Computed values

## ZrSb (Cmcm, orthorhombic), (010)-oriented surface, 10.4 Å film
mTASK results
WF: 4.1 eV